Calculated properties

- Mn<sub>3</sub>O<sub>4</sub>F<sub>2</sub> (C2/m): r²SCAN+U shifted to the HSE06 gap calculated onset energy in excess of the band gap E<sub>g</sub> 0.21 eV, absorption threshold for vertical transitions at α = 10 μm⁻¹ 2.28 eV, absorption coefficient at 589 nm from direct transitions 1.6 per μm, ideal solar cell efficiency η (thickness L = 0.5 μm, direct absorption) 19.2 %
- Li<sub>2</sub>HfZrRh<sub>2</sub>Ge<sub>2</sub> (P-4m2): r²SCAN shifted to the HSE06 gap calculated onset energy in excess of the band gap E<sub>g</sub> 0.47 eV, absorption threshold for vertical transitions at α = 10 μm⁻¹ 2.55 eV, absorption coefficient at 589 nm from direct transitions 0.00 per μm, ideal solar cell efficiency η (thickness L = 0.5 μm, direct absorption) 11.7 %
- SrLa2Te4 (Cmcm): r²SCAN+rVV10 shifted to the HSE06 gap calculated onset energy in excess of the band gap E<sub>g</sub> 0.62 eV, absorption threshold for vertical transitions at α = 10 μm⁻¹ 2.43 eV, absorption coefficient at 589 nm from direct transitions 2.5 per μm, ideal solar cell efficiency η (thickness L = 0.5 μm, direct absorption) 16.3 %
- Cs3BiU2S9 (P-3m1): r²SCAN+rVV10 shifted to the HSE06 gap calculated onset energy in excess of the band gap E<sub>g</sub> 0.02 eV, absorption threshold for vertical transitions at α = 10 μm⁻¹ 1.36 eV, absorption coefficient at 589 nm from direct transitions 19 per μm, ideal solar cell efficiency η (thickness L = 0.5 μm, direct absorption) 32.5 %